Relaxed structures from a DFT study of an adlayer of CH3O on Al/Cu-terminated θ-CuAl2(101)

They can include metastable forms and reference structures, such as a clean host or a free molecule. Learned potentials proposed many of the starting structures, and made any amorphous part.

A slab (Al48C15Cu24H45O15), relaxed in rev-vdW-DF2 with the first 30 atoms held:
147
Lattice="12.0884 0 0 -3.0221 11.6434 0 0 0 25" pbc="T T F"
Al 3.979 2.763 6
Al 10.023 2.763 6
Al 0.957 6.644 6
Al 7.001 6.644 6
Al -2.065 10.525 6
Al 3.979 10.525 6
Cu 0 1.254 6.348
Cu 6.044 1.254 6.348
Cu 3.022 5.135 6.348
Cu 9.066 5.135 6.348
Cu 0 9.016 6.348
Cu 6.044 9.016 6.348
Al 0.957 3.626 6.696
Al 7.001 3.626 6.696
Al 3.979 7.507 6.696
Al 10.023 7.507 6.696
Al 0.957 11.388 6.696
Al 7.001 11.388 6.696
Al 2.065 1.235 7.896
Al 8.11 1.235 7.896
Al -0.957 5.116 7.896
Al 5.088 5.116 7.896
Al 2.065 8.997 7.896
Al 8.11 8.997 7.896
Cu 3.022 3.607 8.244
Cu 9.066 3.607 8.244
Cu 0 7.488 8.244
Cu 6.044 7.488 8.244
Cu 3.022 11.369 8.244
Cu 9.066 11.369 8.244
Al -0.984 9.821 8.532
Al 5.066 9.837 8.544
Al 5.081 2.147 8.643
Al 11.102 2.076 8.554
Al 2.055 5.964 8.575
Al 8.057 5.987 8.553
Al 1.055 11.36 9.644
Al 0.912 3.473 9.729
Al 9.991 7.516 9.747
Al 7.003 11.397 9.694
Al 3.984 7.514 9.813
Al 7.091 3.629 9.871
Cu -0.001 5.838 10.053
Cu 9.029 9.838 10.125
Cu 9.133 1.996 10.244
Cu 2.975 9.762 10.154
Cu 2.955 1.959 10.29
Al 10.131 4.316 10.432
Al 3.978 4.584 10.404
Cu 5.977 6.115 10.376
Al 0.954 8.093 10.435
Al 7.099 8.33 10.378
Al 7.155 0.455 10.452
Al -1.299 11.339 10.792
Cu 5.312 10.026 11.103
Al 5.103 2.453 11.537
Al 1.896 5.695 11.522
Al 8.218 5.961 11.507
Cu 0.821 10.03 11.781
O 6.143 0.999 11.941
Cu -1.463 6.504 11.9
Cu -0.102 4.315 12.09
Cu 6.37 4.448 12.153
Al 8.13 10.572 12.222
Al 10.622 2.27 12.26
Cu 3.267 0.77 12.399
Al 2.071 3.139 12.367
Al 4.581 6.695 12.536
Al 3.134 9.391 12.466
Al -1.223 8.814 12.726
O 11.479 0.678 12.867
O 2.756 6.419 12.97
O 6.537 10.325 13.001
C 6.651 0.899 13.269
H 7.715 1.162 13.279
O 9.148 9.444 13.306
O 4.394 8.366 13.408
H 7.659 7.989 13.587
H 3.506 11.5 13.624
H 1.23 0.183 13.747
O 9.544 2.634 13.801
Al 8.014 3.786 13.834
O 5.447 5.743 13.758
H 0.982 7.115 13.798
H 6.092 1.565 13.937
C 0.293 0.704 14
Al -1.342 5.587 14.036
H 9.341 0.432 14.103
O 2.514 3.076 14.067
C 1.98 6.795 14.126
H 0.533 1.74 14.243
C 8.45 8.511 14.15
Al 1.104 10.136 14.233
C 6.225 10.991 14.211
O 3.768 0.244 14.32
H 9.166 7.762 14.509
O -0.491 9.235 14.47
H 5.196 10.777 14.519
H 4.613 4.047 14.63
O 9.032 5.155 14.673
H 2.456 7.626 14.655
H 1.866 5.937 14.795
C 4.743 8.404 14.816
H 11.916 0.211 14.869
C 4.86 5.086 14.883
H 5.829 8.522 14.904
H 0.988 4.11 15.04
H 8.014 9.03 15.017
H 6.887 10.665 15.04
C 10.162 2.569 15.111
H 11.156 3.044 15.081
O 7.16 3.213 15.243
C 1.867 3.47 15.242
H 3.933 5.585 15.204
H 4.268 2.015 15.289
H 4.451 7.473 15.312
H 4.213 9.237 15.293
H 10.267 1.524 15.431
C 3.941 0.996 15.526
O -0.582 6.064 15.534
H 7.503 6.226 15.599
H -2.084 9.945 15.621
H 5.572 5.083 15.723
C -1.147 9.385 15.742
O 2.055 9.799 15.67
H 1.518 2.595 15.829
H 9.543 3.095 15.844
H 2.559 4.029 15.901
C 8.464 5.752 15.856
H 7.366 1.296 16.045
H 2.988 1.059 16.08
H 4.687 0.497 16.163
H -1.349 8.391 16.169
C 7.164 2.35 16.333
H 9.155 6.507 16.253
H -0.496 9.943 16.43
H 8.284 4.986 16.623
H 1.248 8.123 16.638
H 6.181 2.366 16.84
C 1.92 8.986 16.806
C -0.501 5.601 16.854
H 7.923 2.624 17.098
H -1.146 4.723 17.05
H 0.538 5.313 17.105
H 2.905 8.585 17.113
H -0.8 6.394 17.567
H 1.523 9.562 17.666

A slab (Al48C16Cu24H48O16), relaxed in rev-vdW-DF2 with the first 30 atoms held:
152
Lattice="12.0884 0 0 -3.0221 11.6434 0 0 0 25" pbc="T T F"
Al 3.979 2.763 6
Al 10.023 2.763 6
Al 0.957 6.644 6
Al 7.001 6.644 6
Al -2.065 10.525 6
Al 3.979 10.525 6
Cu 0 1.254 6.348
Cu 6.044 1.254 6.348
Cu 3.022 5.135 6.348
Cu 9.066 5.135 6.348
Cu 0 9.016 6.348
Cu 6.044 9.016 6.348
Al 0.957 3.626 6.696
Al 7.001 3.626 6.696
Al 3.979 7.507 6.696
Al 10.023 7.507 6.696
Al 0.957 11.388 6.696
Al 7.001 11.388 6.696
Al 2.065 1.235 7.896
Al 8.11 1.235 7.896
Al -0.957 5.116 7.896
Al 5.088 5.116 7.896
Al 2.065 8.997 7.896
Al 8.11 8.997 7.896
Cu 3.022 3.607 8.244
Cu 9.066 3.607 8.244
Cu 0 7.488 8.244
Cu 6.044 7.488 8.244
Cu 3.022 11.369 8.244
Cu 9.066 11.369 8.244
Al -0.954 9.832 8.533
Al 5.09 9.832 8.532
Al 5.146 2.131 8.608
Al 11.189 2.131 8.608
Al 2.045 5.912 8.627
Al 8.089 5.912 8.627
Al 3.955 7.477 9.785
Al 9.999 7.479 9.784
Al 1.001 11.31 9.815
Al 7.045 11.311 9.814
Cu 3.096 2.001 10.11
Cu 9.139 2.001 10.111
Al 1.014 3.451 10.087
Al 7.058 3.452 10.088
Cu -0.011 5.867 10.125
Cu 6.034 5.868 10.125
Cu 3.027 9.855 10.117
Cu 9.07 9.856 10.117
Al 1.386 0.261 10.416
Al 7.429 0.261 10.415
Al 1.119 8.235 10.408
Al 7.165 8.234 10.408
Al 4.048 4.412 10.483
Al 10.091 4.411 10.484
Cu -0.746 9.64 11.179
Cu 5.299 9.64 11.178
Al 2.076 5.876 11.567
Al 8.121 5.878 11.57
Cu 3.055 8.249 11.986
Cu 9.102 8.252 11.987
Al 4.425 2.33 12.121
Al 10.469 2.33 12.123
Cu 0.001 4.438 12.228
Cu 6.046 4.441 12.229
Al -0.713 7.161 12.197
Al 5.334 7.165 12.199
O 4.988 0.635 12.686
O 11.037 0.637 12.686
Al 0.857 10.695 12.829
Al 6.906 10.696 12.825
H 6.945 1.348 12.885
H 0.904 1.355 12.887
H -2.306 11.239 13.098
H 3.73 11.233 13.102
C 0.261 0.567 13.31
C 6.299 0.564 13.31
O 2.066 9.47 13.392
O 8.116 9.474 13.394
O 3.31 2.616 13.568
O 9.354 2.61 13.57
Al 1.875 3.802 13.773
Al 7.918 3.797 13.775
O -0.719 6.984 14.038
O 5.324 6.993 14.041
O -0.157 11.037 14.203
O 5.884 11.036 14.193
Al -1.095 5.182 14.328
Al 4.947 5.19 14.326
H 0.185 0.739 14.392
H 6.224 0.741 14.392
H 2.114 6.934 14.365
H 8.172 6.931 14.374
O 3.069 5.086 14.459
O 9.116 5.077 14.461
H -0.27 8.907 14.641
H 5.791 8.91 14.651
C 2.587 9.614 14.713
H 3.68 9.645 14.67
C 8.635 9.626 14.716
H -2.361 9.695 14.674
C 4.001 2.33 14.82
C 10.045 2.322 14.823
H 5.027 2.74 14.794
H 11.066 2.745 14.804
H 4.062 1.249 14.943
H 10.121 1.24 14.936
C 2.417 6.187 15.12
C 8.465 6.178 15.125
C -0.499 7.938 15.095
C 5.56 7.94 15.101
O 1.123 3.047 15.155
O 7.168 3.043 15.159
H 2.237 10.544 15.189
H 8.253 10.539 15.2
H 2.267 8.779 15.355
H 8.345 8.775 15.352
C -0.397 11.213 15.569
C 5.629 11.224 15.554
H 2.002 0.464 15.741
H 8.046 0.488 15.714
H 9.486 2.744 15.661
H 3.453 2.769 15.657
H 1.528 5.821 15.66
H 7.571 5.813 15.656
H 0.331 7.6 15.727
H 6.394 7.594 15.724
H -1.395 8.014 15.725
H 4.671 8.017 15.74
H 3.104 6.65 15.84
H 9.15 6.631 15.853
O -0.689 5.171 16.026
O 5.356 5.174 16.023
H -0.934 10.35 16.006
H 5.068 10.375 15.986
H 0.532 11.333 16.163
H 6.552 11.326 16.161
C 1.145 2.977 16.549
C 7.18 2.979 16.553
H 1.944 2.303 16.923
H 7.969 2.298 16.934
H 0.185 2.575 16.925
H 6.213 2.589 16.925
H 1.289 3.966 17.021
H 7.33 3.968 17.022
H 9.712 4.527 17.087
H 3.666 4.551 17.094
C 4.646 5.05 17.221
C 10.69 5.027 17.221
H 4.452 6.043 17.678
H 10.492 6.013 17.692
H -0.82 4.43 17.951
H 5.223 4.461 17.958

A slab (Al48C16Cu24H48O16), relaxed in rev-vdW-DF2 with the first 30 atoms held:
152
Lattice="12.0884 0 0 -3.0221 11.6434 0 0 0 25" pbc="T T F"
Al 3.979 2.763 6
Al 10.023 2.763 6
Al 0.957 6.644 6
Al 7.001 6.644 6
Al -2.065 10.525 6
Al 3.979 10.525 6
Cu 0 1.254 6.348
Cu 6.044 1.254 6.348
Cu 3.022 5.135 6.348
Cu 9.066 5.135 6.348
Cu 0 9.016 6.348
Cu 6.044 9.016 6.348
Al 0.957 3.626 6.696
Al 7.001 3.626 6.696
Al 3.979 7.507 6.696
Al 10.023 7.507 6.696
Al 0.957 11.388 6.696
Al 7.001 11.388 6.696
Al 2.065 1.235 7.896
Al 8.11 1.235 7.896
Al -0.957 5.116 7.896
Al 5.088 5.116 7.896
Al 2.065 8.997 7.896
Al 8.11 8.997 7.896
Cu 3.022 3.607 8.244
Cu 9.066 3.607 8.244
Cu 0 7.488 8.244
Cu 6.044 7.488 8.244
Cu 3.022 11.369 8.244
Cu 9.066 11.369 8.244
Al -1.045 9.841 8.436
Al 5.001 9.841 8.439
Al 2.078 5.95 8.54
Al 8.125 5.951 8.54
Al 5.144 2.138 8.578
Al 11.19 2.141 8.579
Al 4.029 7.374 9.658
Al 10.074 7.372 9.66
Al 0.902 11.329 9.779
Al 6.948 11.333 9.781
Al 7.107 3.409 10.047
Al 1.067 3.408 10.055
Cu 0.11 5.842 10.092
Cu 6.153 5.842 10.085
Cu 3.175 1.994 10.217
Cu 9.222 2.001 10.222
Cu 2.814 9.927 10.226
Cu 8.857 9.924 10.225
Al 1.325 0.306 10.341
Al 7.369 0.311 10.337
Al 4.214 4.368 10.483
Al 10.258 4.377 10.49
Al 1.033 8.165 10.593
Al 7.072 8.166 10.594
Cu -0.933 9.509 10.84
Cu 5.111 9.516 10.846
Al 2.186 5.87 11.501
Al 8.215 5.87 11.504
Cu 3.192 8.088 11.799
Cu 9.231 8.085 11.8
Al 4.747 2.284 12.088
Al 10.816 2.288 12.08
Cu 0.285 4.485 12.222
Cu 6.303 4.487 12.212
Al 2.352 10.474 12.54
Al 8.388 10.474 12.537
O 5.565 0.7 12.844
O 11.61 0.699 12.843
H 7.645 0.518 13.011
H 1.602 0.555 13.028
Al -0.703 9.04 13.114
Al 5.337 9.037 13.123
H 6.972 2.117 13.401
C 0.751 1.029 13.536
C 6.811 1.038 13.504
H 0.889 2.116 13.495
O 3.775 2.745 13.637
O 9.844 2.756 13.625
O 0.747 10.228 13.595
O 6.784 10.233 13.599
Al 2.394 4.056 13.698
Al 8.467 4.07 13.658
O -2.354 9.872 13.842
O 3.697 9.882 13.85
H 3.374 0.584 14.083
H 9.407 0.588 14.086
Al -0.673 5.746 14.128
Al 5.36 5.731 14.139
O 3.497 5.469 14.294
O 9.559 5.465 14.298
H 2.398 7.231 14.387
O -0.461 7.719 14.378
O 5.585 7.708 14.381
H 8.465 7.224 14.459
H 0.693 0.719 14.586
H 6.762 0.787 14.571
C 0.433 11.252 14.571
C 6.482 11.259 14.577
H -0.511 3.195 14.744
H 5.543 3.172 14.706
C 4.552 2.722 14.87
C 10.588 2.732 14.877
O 7.683 3.501 15.103
C 2.779 6.447 15.068
C 8.838 6.41 15.108
H -0.526 11.029 15.054
H 5.537 11.031 15.083
H 4.672 1.688 15.212
H 10.711 1.697 15.214
O 1.663 3.506 15.187
C 3.304 9.821 15.237
C 9.338 9.776 15.227
H 2.278 9.446 15.314
H 8.291 9.463 15.289
H 1.208 11.291 15.35
H 7.275 11.308 15.337
H 4.028 3.291 15.641
H 10.038 3.289 15.638
H 7.994 5.9 15.598
H 1.943 5.955 15.588
C -0.03 8.123 15.708
C 6.016 8.103 15.713
H -2.148 9.032 15.748
H -2.63 10.75 15.736
H 3.363 10.821 15.702
O -0.253 5.512 15.813
O 5.765 5.474 15.833
H 3.451 6.902 15.809
H 3.952 9.142 15.793
H 0.031 9.214 15.766
H 6.128 9.192 15.762
H 9.506 6.828 15.875
H 0.949 7.697 15.943
H 6.97 7.634 15.966
H 2.348 1.738 16.077
H 8.334 1.858 16.219
C 1.75 2.653 16.276
C 7.742 2.797 16.293
H -0.736 7.764 16.468
H 5.283 7.786 16.466
H 0.741 2.313 16.589
H 6.725 2.51 16.628
H 4.073 4.945 16.948
H 10.236 4.909 17.017
C -0.763 5.128 17.04
C 5.153 5.183 17.043
H 8.191 3.397 17.113
H 2.208 3.152 17.156
H -0.256 4.223 17.429
H 5.635 4.32 17.542
H -0.616 5.927 17.802
H 5.227 6.04 17.753

A slab (Al48C16Cu24H48O16), relaxed in rev-vdW-DF2 with the first 30 atoms held:
152
Lattice="12.0884 0 0 -3.0221 11.6434 0 0 0 25" pbc="T T F"
Al 3.979 2.763 6
Al 10.023 2.763 6
Al 0.957 6.644 6
Al 7.001 6.644 6
Al -2.065 10.525 6
Al 3.979 10.525 6
Cu 0 1.254 6.348
Cu 6.044 1.254 6.348
Cu 3.022 5.135 6.348
Cu 9.066 5.135 6.348
Cu 0 9.016 6.348
Cu 6.044 9.016 6.348
Al 0.957 3.626 6.696
Al 7.001 3.626 6.696
Al 3.979 7.507 6.696
Al 10.023 7.507 6.696
Al 0.957 11.388 6.696
Al 7.001 11.388 6.696
Al 2.065 1.235 7.896
Al 8.11 1.235 7.896
Al -0.957 5.116 7.896
Al 5.088 5.116 7.896
Al 2.065 8.997 7.896
Al 8.11 8.997 7.896
Cu 3.022 3.607 8.244
Cu 9.066 3.607 8.244
Cu 0 7.488 8.244
Cu 6.044 7.488 8.244
Cu 3.022 11.369 8.244
Cu 9.066 11.369 8.244
Al 1.953 5.913 8.546
Al 7.997 5.912 8.546
Al 5.024 2.12 8.558
Al 11.068 2.12 8.558
Al -0.934 9.911 8.585
Al 5.11 9.912 8.585
Al 3.933 7.476 9.631
Al 9.977 7.476 9.631
Al 1.056 11.376 9.713
Al 7.101 11.376 9.714
Al 0.941 3.585 9.9
Al 6.985 3.585 9.9
Cu 2.983 1.947 10.319
Cu 9.027 1.947 10.319
Cu -0.148 6.026 10.271
Cu 5.896 6.025 10.27
Cu 3.255 9.895 10.346
Cu 9.3 9.895 10.347
Al 0.66 0.846 10.352
Al 6.704 0.845 10.352
Al 1.35 8.054 10.361
Al 7.393 8.054 10.36
Al 3.913 4.41 10.482
Al 9.958 4.408 10.482
Al 1.893 5.619 11.648
Al 7.938 5.619 11.645
Cu -0.632 11.4 11.63
Cu 5.413 11.401 11.63
Al -0.952 8.907 11.689
Al 5.091 8.908 11.688
Cu 1.257 9.984 11.786
Cu 7.301 9.984 11.786
Cu -0.225 4.393 12.082
Cu 5.818 4.395 12.083
Al 4.158 2.563 12.501
Al 10.202 2.563 12.501
O -1.259 7.933 13.212
O 4.782 7.935 13.212
H 0.806 1.449 13.281
H 6.85 1.452 13.283
O 2.669 6.136 13.257
O 8.714 6.137 13.253
Al -1.486 6.068 13.398
Al 4.557 6.069 13.401
O 4.798 1.125 13.486
O 10.842 1.125 13.488
Al 1.252 3.746 13.792
Al 7.296 3.748 13.791
O 2.979 3.113 13.859
O 9.023 3.112 13.859
H 2.043 8.052 13.876
H 8.093 8.054 13.874
Al 0.654 11.311 13.892
Al 6.696 11.311 13.892
C 0.093 1 13.997
C 6.136 1.001 13.998
H -2.67 11.584 14.074
H 3.374 11.586 14.073
H 0.891 6.707 14.175
H 6.937 6.713 14.168
C 1.952 6.999 14.18
C 7.998 7.001 14.176
H -1.827 9.687 14.195
H 4.223 9.693 14.191
C -1.334 8.732 14.425
C 4.706 8.734 14.424
O 1.688 10.135 14.704
O 7.732 10.133 14.699
H -0.317 8.904 14.805
H 5.723 8.898 14.81
H 0.173 1.469 14.988
H 6.215 1.469 14.989
H 4.704 3.369 15.028
H 10.746 3.364 15.031
O 2.542 0.287 15.074
O 8.586 0.283 15.077
O -1.468 5.958 15.121
O 4.578 5.962 15.124
C 3.64 3.148 15.174
C 9.681 3.147 15.175
H 2.364 6.843 15.186
H 8.407 6.841 15.182
H -1.925 8.196 15.168
H 4.107 8.203 15.165
O 0.806 3.909 15.438
O 6.85 3.911 15.437
H 3.49 2.175 15.654
H 9.526 2.175 15.656
H 3.21 3.965 15.76
H 9.253 3.966 15.759
C 1.888 9.922 16.083
C 7.939 9.922 16.077
H 2.906 9.541 16.271
H 8.961 9.551 16.261
C -0.885 11.508 16.347
C 5.159 11.501 16.349
C -0.908 6.136 16.379
C 5.142 6.146 16.379
H 0.194 6.203 16.355
H 6.245 6.206 16.351
H 1.08 0.133 16.524
H 7.122 0.119 16.524
H 1.179 9.171 16.488
H 7.238 9.164 16.484
H -0.798 10.416 16.495
H 5.254 10.41 16.498
C 0.874 3.374 16.73
C 6.918 3.378 16.729
H 1.769 10.845 16.68
H 7.813 10.844 16.674
H 1.57 2.523 16.808
H 7.59 2.507 16.799
H -1.294 7.06 16.861
H 4.764 7.076 16.855
H -1.169 5.291 17.044
H 2.737 0.348 17.145
H 8.777 0.346 17.148
H -0.126 3.021 17.054
H 5.913 3.055 17.066
H 4.877 5.308 17.051
H 7.274 4.141 17.445
H 1.198 4.146 17.452

A slab (Al48C16Cu24H48O16), relaxed in rev-vdW-DF2 with the first 30 atoms held:
152
Lattice="12.0884 0 0 -3.0221 11.6434 0 0 0 25" pbc="T T F"
Al 3.979 2.763 6
Al 10.023 2.763 6
Al 0.957 6.644 6
Al 7.001 6.644 6
Al -2.065 10.525 6
Al 3.979 10.525 6
Cu 0 1.254 6.348
Cu 6.044 1.254 6.348
Cu 3.022 5.135 6.348
Cu 9.066 5.135 6.348
Cu 0 9.016 6.348
Cu 6.044 9.016 6.348
Al 0.957 3.626 6.696
Al 7.001 3.626 6.696
Al 3.979 7.507 6.696
Al 10.023 7.507 6.696
Al 0.957 11.388 6.696
Al 7.001 11.388 6.696
Al 2.065 1.235 7.896
Al 8.11 1.235 7.896
Al -0.957 5.116 7.896
Al 5.088 5.116 7.896
Al 2.065 8.997 7.896
Al 8.11 8.997 7.896
Cu 3.022 3.607 8.244
Cu 9.066 3.607 8.244
Cu 0 7.488 8.244
Cu 6.044 7.488 8.244
Cu 3.022 11.369 8.244
Cu 9.066 11.369 8.244
Al -1.027 9.829 8.505
Al 5.144 2.154 8.612
Al 11.214 2.164 8.619
Al 2.06 5.92 8.603
Al 8.05 5.892 8.577
Al 5.044 9.817 8.564
Al 10.049 7.41 9.621
Al 3.975 7.448 9.718
Al 0.939 11.348 9.711
Al 6.994 11.374 9.711
Cu 3.07 2.009 10.146
Cu 6.047 5.805 10.104
Cu 0.038 5.874 10.135
Cu 9.191 2.026 10.187
Al 7.06 3.415 10.154
Al 1.027 3.49 10.172
Cu 2.912 9.922 10.172
Cu 8.929 9.925 10.256
Al 1.332 0.299 10.352
Al 7.364 0.34 10.391
Al 7.103 8.2 10.423
Al 4.055 4.374 10.505
Al 10.144 4.459 10.515
Al 1.083 8.147 10.468
Cu -0.836 9.558 11.057
Cu 5.212 9.621 11.148
Al 8.067 5.816 11.591
Al 2.107 5.879 11.624
Cu 9.182 8.002 11.777
Cu 3.161 8.193 11.856
Al 10.633 2.395 12.147
Al 4.295 2.286 12.209
Al 5.33 7.071 12.223
Cu 6.003 4.49 12.313
Cu 0.073 4.576 12.332
Al 1.157 10.39 12.455
Al 8.203 10.598 12.472
O 4.749 0.544 12.842
O 11.497 0.817 12.781
H 6.749 0.007 12.932
H 1.077 2.021 13.006
O 6.534 10.376 13.016
H 1.409 0.279 13.069
O 2.418 9.412 13.332
C 0.703 1.06 13.382
Al -1.359 8.967 13.405
C 6.016 0.549 13.543
O 9.527 2.72 13.623
H 8.709 0.526 13.652
H 6.361 1.585 13.686
O 3.382 2.77 13.758
Al 8.049 3.9 13.764
O -0.102 10.263 13.904
Al 1.963 4.065 13.961
O 9.209 9.944 13.973
C 5.873 11.143 14.003
O 5.319 7.166 14.098
H 4.912 10.666 14.24
Al -1.127 5.663 14.25
O 9.1 5.337 14.416
Al 4.992 5.378 14.448
H 8.132 7.187 14.373
H 1.35 7.971 14.412
H 5.918 0.052 14.52
H 0.618 1.107 14.473
C 2.215 8.645 14.512
O -1.036 7.616 14.625
H 6.439 8.81 14.598
H 2.81 0.537 14.687
H 3.098 8.018 14.669
H 11.264 2.906 14.803
O 3.132 5.3 14.768
C 10.238 2.517 14.883
H 5.115 3.097 14.919
H 6.449 11.199 14.944
C 4.123 2.613 14.994
C -0.076 11.152 15.03
H 10.254 1.445 15.117
C 8.369 6.383 15.093
C 5.67 8.181 15.052
H 4.306 1.554 15.198
O 7.285 3.186 15.175
O 1.268 3.236 15.319
H 4.795 8.804 15.291
C 8.8 10.136 15.341
H 2.073 9.293 15.398
H 7.445 5.972 15.52
H 7.845 9.631 15.53
H 0.888 11.065 15.56
H 8.694 11.21 15.563
H 7.958 1.278 15.718
H 9.725 3.055 15.683
H -0.882 10.92 15.737
H 3.553 3.036 15.825
O -0.706 5.237 15.916
H 8.977 6.797 15.908
H 6.026 7.694 15.97
C -0.667 7.967 15.987
H -0.289 8.992 16.017
H 9.545 9.708 16.023
C 7.444 2.17 16.122
O 5.518 5.437 16.106
C 2.691 5.742 16.078
H 1.592 5.783 16.087
H 3.119 6.727 16.304
H 0.109 7.287 16.349
H 6.455 1.834 16.491
C 1.15 2.854 16.64
H -1.539 7.876 16.653
H 0.205 2.294 16.809
H 9.57 4.851 16.898
H 3.024 5.038 16.855
H 1.977 2.18 16.963
H 8.017 2.512 17.006
C 10.648 5.027 17.084
H 1.137 3.715 17.335
H 5.281 3.714 17.267
C 5.724 4.729 17.282
H 6.804 4.606 17.493
H -1.06 4.148 17.638
H -1.368 5.894 17.777
H 5.276 5.272 18.138

A slab (Al48C16Cu24H48O16), relaxed in rev-vdW-DF2 with the first 30 atoms held:
152
Lattice="12.0884 0 0 -3.0221 11.6434 0 0 0 25" pbc="T T F"
Al 3.979 2.763 6
Al 10.023 2.763 6
Al 0.957 6.644 6
Al 7.001 6.644 6
Al -2.065 10.525 6
Al 3.979 10.525 6
Cu 0 1.254 6.348
Cu 6.044 1.254 6.348
Cu 3.022 5.135 6.348
Cu 9.066 5.135 6.348
Cu 0 9.016 6.348
Cu 6.044 9.016 6.348
Al 0.957 3.626 6.696
Al 7.001 3.626 6.696
Al 3.979 7.507 6.696
Al 10.023 7.507 6.696
Al 0.957 11.388 6.696
Al 7.001 11.388 6.696
Al 2.065 1.235 7.896
Al 8.11 1.235 7.896
Al -0.957 5.116 7.896
Al 5.088 5.116 7.896
Al 2.065 8.997 7.896
Al 8.11 8.997 7.896
Cu 3.022 3.607 8.244
Cu 9.066 3.607 8.244
Cu 0 7.488 8.244
Cu 6.044 7.488 8.244
Cu 3.022 11.369 8.244
Cu 9.066 11.369 8.244
Al 11.061 2.123 8.432
Al 4.999 9.832 8.393
Al 2.019 6.012 8.522
Al 5.173 2.192 8.589
Al 8.113 5.911 8.633
Al -1.038 9.74 8.563
Al 0.975 3.755 9.604
Al 1.053 11.479 9.648
Al 3.984 7.396 9.705
Al 10.001 7.396 9.832
Al 7.076 11.202 9.862
Al 7.192 3.361 10.078
Cu 6.051 5.816 10.136
Cu -1.259 11.561 10.136
Cu 3.033 2.06 10.2
Al 7.452 0.271 10.292
Cu -0.048 5.955 10.347
Cu 2.829 9.967 10.326
Cu 9.336 1.907 10.365
Al 1.195 8.115 10.366
Al 7.179 8.14 10.384
Cu 9.104 9.842 10.439
Al 4.027 4.436 10.485
Al 10.038 4.391 10.513
Al 0.153 1.563 10.731
Cu 5.155 9.501 10.754
Al 2.061 5.674 11.704
Al -0.819 9.161 11.665
Al 8.021 5.778 11.753
Cu 3.347 8.246 11.949
Cu 0.009 4.103 11.998
Cu 6.072 4.305 12.122
Cu 8.835 8.015 12.142
Al 4.453 2.428 12.22
Al 1.912 10.606 12.474
Al 10.387 2.359 12.575
O 0.08 10.526 12.593
Al 7.942 10.637 12.592
H 7.135 1.695 12.747
Al 5.853 8.42 12.729
O 5.249 0.81 12.777
H 2.262 0.745 12.947
Al -1.4 6.189 12.934
H 4.118 11.57 12.872
O 2.769 6.649 13.097
C 6.625 0.838 13.216
O -0.804 7.995 13.178
O 6.312 10.115 13.411
C -0.671 11.409 13.432
O 11.032 0.692 13.456
Al 1.594 3.533 13.636
H -1.666 10.983 13.561
O 3.247 2.683 13.672
O 8.876 9.519 13.71
O 9.192 2.91 13.93
Al 7.481 3.671 14.031
Al 5.6 5.607 14.11
O 2.459 10.011 14.07
H 1.004 6.49 14.19
H 6.67 0.904 14.305
C 2.068 6.719 14.344
O 5.548 7.467 14.266
H 8.939 0.265 14.371
H 0.58 8.96 14.368
H -0.185 11.492 14.413
C -0.429 8.556 14.455
O 10.512 5.76 14.644
C 5.819 10.832 14.555
H -1.128 9.349 14.735
H 4.764 10.592 14.703
C 11.642 0.691 14.771
O 7.337 5.366 14.82
H 2.158 7.727 14.764
H 0.142 1.607 14.903
H -2.813 11.467 14.88
H 4.838 2.241 14.958
C 3.747 2.348 14.995
H 2.499 5.985 15.043
H 4.078 8.76 14.987
C 8.564 8.944 14.974
H 10.855 3.273 15.142
H 9.146 8.019 15.1
H 7.501 8.675 15.05
H -0.447 7.788 15.223
C 9.789 3.039 15.252
O 1.109 3.535 15.294
H 3.272 1.423 15.35
O 4.515 5.177 15.413
C 4.827 8.064 15.38
C 2.213 10.528 15.359
H 2.021 11.615 15.352
O 6.869 2.839 15.459
H 6.391 10.569 15.461
H 10.877 0.631 15.557
H 3.517 3.165 15.674
H 9.635 2.115 15.821
H 9.313 3.866 15.788
H 8.815 9.636 15.802
H 1.345 10.04 15.845
C -0.986 5.806 15.912
H 0.116 5.851 15.88
H 4.321 7.267 15.929
H 5.54 8.582 16.038
H 3.083 10.356 16.023
H 7.625 1.042 16.228
C 7.668 5.766 16.156
H 8.713 6.092 16.178
C 7.106 1.98 16.523
H -1.236 4.908 16.506
H 7.029 6.609 16.459
H -1.347 6.673 16.505
C 1.13 3.284 16.664
C 4.631 4.937 16.788
H 7.513 4.934 16.861
H 6.15 1.676 16.997
H 1.908 2.555 16.958
H 0.155 2.878 17
H 5.284 4.072 17.002
H 1.308 4.214 17.234
H 3.634 4.729 17.221
H 7.724 2.453 17.314
H 5.042 5.806 17.343
